| crystal | system | functional | remark | result |
|---|---|---|---|---|
| Cr-for-Hf substitution at the (010)-plane 180° ferroelectric domain wall in o-phase (Pca2_1) Hf$_{0.5}$Zr$_{0.5}$O$_2$ | Pbca-like wall with tetragonal mode reversed and polar layers in registry, layered cation order along c, q = -1, defect at (0, 0, 0) in the nonpolar parent cell, one defect per 53 Å² of wall, wall motion with O passing through the cation plane | r2SCAN+rVV10 | not checked against measurements; uncorrected for its images' field, which can attract the wall | easier-direction activation barrier for a domain-wall step across the defect 0.782 eV; E$_a$ for the wall step through the defect, harder direction 0.916 eV; E$_a$ for domain-wall motion past the defect (overall, easy direction) 0.906 eV; maximum cumulative energy rise as the domain wall passes the defect, harder direction 0.916 eV |
| Ga dangling bond (backed by three N) with added SH near the interface of HfO2 on GaN(0001) | distance from interface 1 0.7 Å, within GaN, (0001) Ga-face in contact with HfO$_2$ | r2SCAN meta-GGA | one site in one model; the site was built around H, so may be tight; a lower structure may be missing; the passivant also bonds to other atoms; its depth differs with its charge; not checked against measurements | SH binding energy (positive = bound) vs. the free radical, charge state 0 before and after 3.50 eV; binding energy relative to the gas-phase SH radical (positive when bound), Fermi energy at the VBM of GaN 1.32 eV; E$_{bind}$ (gas-phase SH radical reference, >0 = bound), E$_F$ at midgap of GaN 2.50 eV; E$_b$(SH) relative to the isolated SH radical, E$_b$ > 0 if bound, E$_F$ = E$_C$ of GaN 3.50 eV |
| gaseous Ru(CO)3(thf) | name: tricarbonyl(tetrahydrofuran)ruthenium | binary-encounter-Bethe (BEB) theory on G0W0 levels//ωB97X-D3(BJ) | not checked against measurements | peak electron-impact total ionization cross section (TICS) 28.6 Å²; electron energy at the peak of the ionisation cross section 82 eV |
| gaseous TaF4(NiPr2)⁻ | doublet, anion of: (diisopropylamido)tetrafluorotantalum | ωB97X-D3(BJ) | - | shortest centre–ligand Ta–F bond distance 1.928 Å; maximum centre-to-ligand Ta–F distance 2.006 Å; d(Ta–N) 2.004 Å; smallest F–Ta–F bond angle 87 degrees; max. bond angle F-Ta-F 169 degrees; min ∠F-Ta-N 89 degrees |